Computed values

monoclinic Cu₃KS₂ (C2/m) by DFT (PBE) => hole density-of-states effective mass 1.869 m_0, splitting between the top two valence bands at the VBM 0.40 eV
orthorhombic Nb₂Sb₃Sn (Fmm2) by DFT (PBE) => volume per atom 22.4 Å³ per atom